According to optB88-vdW//rev-vdW-DF2, an adlayer of NO on Mo/Si-terminated tetragonal MoSi2(110) (1.25 nm² cell) (remark: not checked against measurements) has an E<sub>ads</sub> per adsorbate at 2.4 nm⁻² (average, negative = bound) of -2.98 eV, an E<sub>ads</sub> per adsorbate at 5.6 nm⁻² (average, negative = bound) of -2.66 eV, an E<sub>ads</sub> per adsorbate at 8.0 nm⁻² (average, negative = bound) of -2.44 eV, an E<sub>ads</sub> per adsorbate at 8.8 nm⁻² (average, negative = bound) of -2.30 eV and an E<sub>ads</sub> per adsorbate at 9.6 nm⁻² (average, negative = bound) of -2.17 eV.
According to TASK, an O vacancy near the interface of Al2O3 on Si(001) (5.4 Å into the amorphous Al2O3 from interface 1, the upper (001) face of Si against Al2O3, at a site bonded to 4 Al) (remark: one site in one model; shallow levels aren't counted; a lower structure may be missing) has a charge state stable for all Fermi levels in the Si band gap of 2 e.
At the r2SCAN+rVV10 level, the etch step (*N)2(*NH)SiCl + HF(g) + NH3(g) → (*N)2(*NH)SiF + HCl(g) + NH3(g) (HF replacing Cl, with NH3 as the proton's relay) on β-Si<sub>3</sub>N<sub>4</sub>(0001) with Cl and NH coverages of 6.0 and 6.0 nm⁻² (1.50 nm² cell) (remark: the saddle covers only a later part of the step) shows a vibrational zero-point correction to ΔE‡ with respect to the pre-reaction adsorption complex of 0.09 eV and a ΔE<sub>ZPE</sub> of the transition state vs. separated reactants of 0.24 eV.
According to RPBE//r2SCAN+rVV10, the removal of one surface atom as CuO(g) on O-covered Cu(110) at a coverage of 2.8 O atoms/nm², starting from the clean surface (0.72 nm² cell) (remark: not checked against measurements; a rebuilt layer, which a real surface needn't reach; an upper bound) has an energy cost of removal at the easiest site found, with any ligands abstracted from the surface of 4.64 eV.
At the r2SCAN+rVV10 on rescaled PBEsol geometries level, the cubic Rh(243) surface (Fm-3m) (unreconstructed, vicinal to (111)) (remark: not checked against measurements; run without spin, though a magnetic state lies lower) shows a surface energy per unit area of 2.96 J/m^2.
At the CCSD(T)//ωB97X-D3(BJ) level, the gas-phase dissociative ionization e⁻ + SiMe2(NEtMe) → SiMe2⁺ + NEtMe + 2 e⁻ (remark: not checked against measurements) shows a thermochemical threshold E<sub>th</sub>(0 K) of 10.74 eV.
According to LDA, Al,Sc-codoped polar orthorhombic (Pca2_1) ZrO<sub>2</sub> with Al on 3.12% and Sc on 3.12% of the cation sites and compensating vacancies on 1.56% of the O sites (stress-free, one quasi-random Zr30AlScO63 cell, uniform polarization reversal through the tetragonal structure) (remark: the same calculation in r2SCAN+rVV10 missed its lab check; real films switch at far lower fields) has an ideal coercive field from the steepest point of the switching energy profile, forward of 10.5 MV/cm and a theoretical intrinsic coercivity from the steepest slope of the polarization-reversal path, backward of 8.5 MV/cm.
At the transition-state theory on optB88-vdW//r2SCAN+rVV10 level, the reaction O-H* + Si(nPr)(OMe)3 → O-Si(nPr)(OMe)2* + MeOH (Si(nPr)(OMe)3 = trimethoxy(propyl)silane) on OH-terminated a-MoO<sub>3</sub> (4.1 OH/nm²) as a model for molybdenum native oxide (1.46 nm² cell, gas at 10 Pa) (remark: r2SCAN+rVV10 missed its lab check on sticking probabilities; a lower path may exist; one patch of a glass that a learned potential made) shows a log₁₀ of the net reaction rate per surface site (s⁻¹) at 150 °C, side reactions ignored of -1.9, a log₁₀ of the net reaction rate per surface site (s⁻¹) at 250 °C, side reactions ignored of -2.2, a log₁₀ of the net reaction rate per surface site (s⁻¹) at 350 °C, side reactions ignored of -2.5 and a log₁₀ of the net reaction rate per surface site (s⁻¹) at 450 °C, side reactions ignored of -2.6.
According to ωB97M-V/SMD//B3LYP-D4, the aqueous cleavage of the Si-O bond of Si(OH)3-OH by H2PO4⁻ (3 further explicit waters, etchant at 1 mol/L, associative path) (remark: this method missed its lab check) has a ΔG<sub>RC</sub> relative to isolated reactants (T = 25 °C) of 9.3 kJ/mol, a G(TS1) − G(separated reactants) for Si–O bond formation with H transfer at 25 °C of 58.6 kJ/mol, a ΔG(INT) vs. separated reactants (adduct, 25 °C) of 45.2 kJ/mol, a ΔG<sub>TS2</sub> relative to the free reactants (Si-O breaking, T = 25 °C) of 52.0 kJ/mol and a Gibbs free energy of the product complex relative to the separated reactants at 25 °C of 1.2 kJ/mol.
According to HSE06//r2SCAN+rVV10, the previously adsorbate-free (111) face of bixbyite-structure In<sub>2</sub>O<sub>3</sub> carrying 2.3 hydrogen adatoms per square nanometer (1.78 nm² cell) (remark: electrons probably enter the slab's conduction band, so it's sensitive to the cell and method; its electronic state is in doubt) has a shift of the vacuum level from the unmodified surface, relative to the potential deep in the slab of -0.79 eV.
According to optB88-vdW//rev-vdW-DF2, Al(CH<sub>2</sub>CHCH<sub>2</sub>)(C<sub>2</sub>H<sub>5</sub>)<sub>2</sub>/CoAl(110) with mixed Al/Co termination (remark: the same calculation in rev-vdW-DF2 missed its lab check; a bond is so stretched that an adsorbate may be little more than its pieces) has an adsorption energy, with more negative values meaning stronger binding of -2.75 eV and a formation energy, ΔE<sub>form</sub>, using solid Al, CH<sub>4</sub> gas and H<sub>2</sub> gas as references of 3.18 eV.
At the ωB97M-V//PBE0-D3(BJ) level, the gas-phase reaction SiF3 → SiF2 + F shows a ΔH<sub>diss</sub>(298 K) of the bond of 415.7 kJ/mol, a free energy change ΔG for the reaction at 298 K, 1 bar of 376 kJ/mol, a free energy change ΔG for the reaction at 500 K, 1 bar of 349 kJ/mol and a free energy change ΔG for the reaction at 700 K, 1 bar of 322 kJ/mol.
According to LAK on r2SCAN geometries, a Ga atom (bonded to 4 O; 3.86 Å from the defect) at an O vacancy holding one H (charge -1; as H on metal; the missing O was bonded to 3 Ga; nearest metals Ga at 1.8 Å, Ga at 1.9 Å, Ga at 2.2 Å, Ga at 3.3 Å and Ga at 3.9 Å) in a-InGaO (In:Ga = 1:5) (remark: such values missed their lab check; a learned potential made the glass; metals trap two of the electrons, and in HSE06 such forms are almost never as stable as charge +1) has a ⁷¹Ga NMR quadrupolar coupling parameter C_Q of -14.8 MHz.
According to r2SCAN, an O atom (bonded to 2 In and 2 Zn; 3.59 Å from the defect) at an O vacancy (charge 0; the missing O was bonded to 2 In and 2 Zn; nearest metals Zn at 1.7 Å, In at 2.0 Å, In at 2.1 Å, Zn at 2.4 Å and In at 3.2 Å) in amorphous 1:1:2 indium-gallium-zinc oxide (remark: such values missed their lab check; a learned potential made the glass) has a ¹⁷O quadrupole coupling C_Q (eQV_zz/h) of -2.06 MHz and an EFG asymmetry parameter η of 0.57.
According to HSE06 on r2SCAN geometries, an O atom (neighbours Ga at 1.89 Å (which has 4 O), In at 2.11 Å (6 O), Zn at 2.14 Å (4 O), In at 2.25 Å (6 O); 3.95 Å from the defect) at an O vacancy (charge +2; the missing O was bonded to 2 In, 1 Ga and 1 Zn; nearest metals Zn at 2.2 Å, Ga at 2.4 Å, In at 2.4 Å, In at 2.6 Å and Zn at 3.5 Å) in amorphous In-Ga-Zn oxide (In:Ga:Zn = 2:1:1) (remark: such values missed their lab check; a learned potential made the glass) has a ¹⁷O quadrupole coupling C_Q (eQV_zz/h) of -2.58 MHz and an EFG asymmetry parameter η of 0.79.
According to PBE0-D3(BJ), gaseous PPhCl2 has a P-L bond length (L bound through C) of 1.816 angstrom, a P-L bond length (L bound through Cl) of 2.064 angstrom, a central P atomic charge from intrinsic atomic orbitals of 0.67 e and a central-atom P charge from Bader charge analysis of 1.63 e.
According to ωB97M-V/SMD//B3LYP-D4, the fourth transition state in the aqueous cleavage of the Ge-O bond of Ge(OH)3-OSiH3 (a cluster model of SiGe's oxide) by water (3 further explicit waters, in pure water, associative path; at this point: Ge-O breaks) has a Ge-O Wiberg bond order (bond to the leaving group) of 0.16, a net atomic charge of the germanium centre from intrinsic atomic orbitals of 1.76 e and a leaving O atom charge (IAO) of -0.88 e.
At the r2SCAN level, Si-site In impurity at the basal 30° Shockley partial dislocation with C core in hexagonal SiC (P6<sub>3</sub>mc) (4H polytype, Burgers vector 1/3⟨1-100⟩, line along ⟨11-20⟩, glide plane (0001), core structure: glide set, with its core atoms paired along the line, one defect per 12.3 Å of line) (remark: not checked against measurements) shows a 0/-1 charge-state transition energy at the dislocation core, referenced to the bulk valence band edge of 0.75 eV and a bulk defect level (0/-1) above E<sub>v</sub> of 0.22 eV.
According to ωB97M-V/SMD//B3LYP-D4 with no outer waters, aqueous [Ni(C6H4O2)(H2O)4] (octahedral, triplet, ligand bound by 2 phenolic O; ligand, in any protonation state: catecholate) (remark: a structure keeps a stray imaginary mode) has a Ni charge in Knizia's intrinsic atomic orbital scheme of 1.37 e, an intrinsic atomic orbital charge on the catecholate ligand of -1.68 e, an average IAO charge per water ligand of 0.08 e, an IAO charge on the most positive H of 0.431 e and an integrated spin density on Ni of 1.76.
According to HSE06 band edges on the r2SCAN+rVV10 line-up, a shorted capacitor of polar (Pca21) HfO2 (001) between W(110) electrodes (8 cation planes thick, bcc W strained to fit the film, abrupt single-domain model, polarization counted from cubic fluorite) (remark: this method missed its lab check) has a Schottky barrier for electrons Φ<sub>Bn</sub> (P away from the contact) of 2.38 eV, an electron barrier Φ<sub>e</sub> at the interface with positive bound polarization charge of 2.66 eV, a hole SBH at the interface on the tail side of the polarization vector of 3.79 eV and a Schottky barrier for holes Φ<sub>Bp</sub> (P toward the contact) of 3.50 eV.
According to LC-ωPBE-D3(BJ)/SMD//B3LYP-D4 with no outer waters, the displacement of 2 H<sub>2</sub>O from [Cu(H<sub>2</sub>O)<sub>6</sub>]²⁺(aq) by C<sub>5</sub>H<sub>7</sub>O<sub>2</sub>⁻(aq) to form [Cu(C<sub>5</sub>H<sub>7</sub>O<sub>2</sub>)(H<sub>2</sub>O)<sub>4</sub>]⁺(aq) (ligand, in any protonation state: acetylacetonate) (remark: the same calculation in ωB97M-V/SMD missed its lab check; the method's mean absolute error on like measurements is 8.8 log units) has a log10 of the complex formation constant at 25 °C of 21.6.
According to r2SCAN-D4/SMD//B3LYP-D4, Si-O bond breaking (Ga silicate cluster: Si(OH)<sub>3</sub>-OGa(OH)<sub>2</sub>(H<sub>2</sub>O), etching species: HF<sub>2</sub>⁻, solvent: water) (3 further explicit waters, etchant at 1 mol/L, associative path) (remark: this method missed its lab check; in ωB97M-V/SMD it lies below a neighboring minimum, so is no barrier from that side; includes the metal's uptake of water; the metal may hold too few waters; forms with a further bridge, which can be much lower, were left out) has a free energy of the Si–F bond-forming transition state TS1 relative to the isolated reactants at 25 °C of 11.5 kJ/mol.
At the harmonic transition-state theory on RPBE//rev-vdW-DF2 level, the reaction CN* → C* + N* on Ir(111) precovered with 7.8 CH per nm² (1.03 nm² cell) (remark: the barrier may be too high, as the path starts above the reactants' lowest state) shows a log10 k<sub>f</sub>(200 °C) in s⁻¹ of -23.6, a log10 k<sub>f</sub>(300 °C) in s⁻¹ of -17.4, a log10 k<sub>f</sub>(400 °C) in s⁻¹ of -13.0 and a log10 k<sub>b</sub> (s⁻¹ per site, unit coverages) at 300 °C of -3.4.
At the r2SCAN+rVV10 level, a substrate-free HfO<sub>2</sub> film 2 cation layers thick, cut parallel to the (001) plane of the monoclinic P21/c crystal (with 2 H2O taken up on each face per 26 Å² cell) (remark: not checked against measurements; sensitive to the arrangement of H; the k-mesh can miss a band edge) shows an energy from the valence band maximum to the vacuum level (average of both surfaces) of 6.46 eV, a mean of the top- and bottom-surface EAs of 1.53 eV and a calculated VBM–CBM gap (counting any surface states) of 4.92 eV.
According to optB88-vdW//rev-vdW-DF2, layer of I adatoms on the Si-terminated (111) surface of C54-phase TiSi<sub>2</sub> (1.36 nm² cell) (remark: not checked against measurements; the surface itself rearranges; at best metastable in rev-vdW-DF2) has an integral formation energy per adsorbate at 8.8 nm⁻², referred to gaseous I2 of -0.90 eV.
According to PBE0-D3(BJ)/SMD//B3LYP-D4 with no outer waters, the aqueous conversion of [Co(C2H4O7P2)(H2O)3]⁻ (octahedral, quintet, ligand bound by 1 alcohol O and 2 phosphoryl O, protonated at phosphoryl O) to [Co(C2H4O7P2)(H2O)2]⁻ (trigonal bipyramidal, quintet, ligand bound by 1 alcohol O and 2 phosphoryl O, protonated at phosphoryl O) (balanced by liquid water; ligand, in any protonation state: 1-hydroxyethane-1,1-diphosphonate) (remark: not checked against measurements; a ligand is largely a radical, so the oxidation state is only formal) has a standard ΔG at 25 °C of 11.2 kJ/mol.
According to DD-PBE0 on r2SCAN geometries, an isolated Zn atom dissolved interstitially in an amorphous Si-rich SiN:H dielectric (H atomic fraction 13%) (charge +1, Fermi level at mid-gap, mean over cells' lowest sites) (remark: not checked against measurements; the glass is a bond-switching model) has an E<sub>sol</sub> (ref. free Zn atom) of 0.98 eV.
At the TASK level, V_O near the SiO<sub>2</sub>/4H-SiC(11-20) interface (3.0 Å into the amorphous SiO2 from interface 2, at a site bonded to 2 Si) (remark: one site in one model; one charge is only metastable; the same calculation in HSE06 missed its lab check) shows a +2/0 CTL referenced to the 4H-SiC VBM of -0.17 eV and a +1/0 CTL referenced to the 4H-SiC VBM of -0.66 eV.
At the scalar-relativistic CCSD(T) level, an isolated neutral Cu–Re atom pair (lowest electronic state found, classical scattering by the repulsive part of the potential, by centre-of-mass energy) (remark: not checked against measurements; less sure, as one determinant describes the pair poorly) shows a σ<sub>MT</sub>(E = 100 eV) of 4.24 Å².
According to RPBE on rescaled r2SCAN geometries, a freestanding 0.32-nm-thick (001)-oriented thin film of orthorhombic RhSi (Pnma) (4 atomic layers, both faces Si-terminated and cut 0.93 Å above the next Rh layer) (remark: not checked against measurements; the relaxation wasn't fully converged) has an energy per atom relative to the bulk crystal at 0 K of 1.038 eV/atom and an excess energy per unit nominal surface area at 0 K of 1.90 J/m^2.
At the rev-vdW-DF2 level, orthorhombic V<sub>6</sub>Si<sub>5</sub> (Ibam) (remark: not checked against measurements) shows a Gibbs free energy of formation at 200 °C (harmonic approximation) of -0.489 eV/atom, a Gibbs free energy of formation at 300 °C (harmonic approximation) of -0.484 eV/atom and a Gibbs free energy of formation at 400 °C (harmonic approximation) of -0.479 eV/atom.
According to r2SCAN, one impact of a neutral 15 eV Ar atom on bare Si(100), with buckled dimers (p(2×2)) (incident along the normal, aimed at a point 0.1 Å from the highest Si atom, on a line that passes 0.10 Å from Si at the top and 1.82 Å from Si 1.4 Å below the top, slab at 0 K) (remark: not checked against measurements; one trajectory, not a mean; too near zero to tell its sign) has a reaction energy for initial slab + free projectile → relaxed slab + outgoing species at rest of 0.46 eV.